DFT results

revPBE gives Al3PAs2 in P3m1 (+2.4% biaxial strain in the (0001) plane, other dimensions held) a theoretical bandgap energy of 1.63 eV. PBE predicts that LaFe4As12 in Im-3 (at the lattice parameters of LaFe4P12) has a theoretical bandgap energy of 0.00 eV. GLLB-SC predicts that Li2TaNbO6 in R3 ((0001)-plane biaxial strain: +1%) has a theoretical bandgap energy of 5.97 eV. HSE06@PBE gives ordered Hf0.5Zr0.5O2 in P-4m2 ((001)-plane biaxial strain: -1%) a theoretical bandgap energy of 6.36 eV.